r²SCAN run on IGZO (P2/m), point defect Sb_{Ga}, ordered cations, spin moment of 1 μB in the +1 charge state and 0 μB in the 0 charge state (remark: one charge is never the lowest (negative U)) finished: mass-weighted displacement ΔQ between the charge states (+1/0) = 3.42 amu^½ Å, largest displacement of an atom between the charge states (+1/0) = 0.22 Å
r2SCAN molecular dynamics run on amorphous SiO2 with 1.4 free OH groups per nm², one impact of a neutral 50 eV Ar atom, incident at 75° from the normal, on a line that passes 1.57 Å from O 0.6 Å below the top and 1.87 Å from O 0.4 Å below the top, slab at 0 K, depths below the host's highest atom, negative above it (remark: one trajectory, not a mean; a learned potential made the glass) finished: gain in potential energy (at 0.8 fs) = -0.01 eV, gain in potential energy (at 5 fs) = -0.01 eV, gain in potential energy (at 9.2 fs) = 0.02 eV, gain in potential energy (at 13.4 fs) = 0.27 eV, gain in potential energy (at 17.6 fs) = 1.62 eV, gain in potential energy (at 21.9 fs) = 4.57 eV
transition-state theory on r2SCAN+rVV10 run on bare molybdenum(110), reaction TaCl5 → TaCl4* + Cl* at a full inhibitor layer of (dimethylamino)trimethylsilane (bound by SiMe3(NMe2) → SiC5H14N* + ½ H2; 2.0 per nm²), less one molecule per cell,, surface cell area 1.54 nm², p = 10 Pa (remark: not checked against measurements; with estimated vibrations) finished: log10 of the prefactor of the reaction from the adsorbed state in s⁻¹ (400 °C) = 13.2, log10 of the rate constant of the reaction from the adsorbed state in s⁻¹ (400 °C) = 12.6
r2SCAN+rVV10 run on bare ruthenium(0001), reaction [C6H15O3Si]* + Hf(MeCp)2Me(OMe) → Me* + [C6H15O3Si]Hf(MeCp)2(OMe)* (Hf(MeCp)2Me(OMe) = methoxo(methyl)bis(methylcyclopentadienyl)hafnium) at a full inhibitor layer of trimethoxy(propyl)silane (bound by Si(nPr)(OMe)3 → SiC6H15O3* + ½ H2; 1.9 per nm²), in-plane cell area 1.57 nm² (remark: not checked against measurements) finished: transition-state energy (relative to the separated reactants) = 1.38 eV, activation barrier (from the adsorbed state) = 2.20 eV, reaction energy (from the separated reactants to the adsorbed products) = 0.09 eV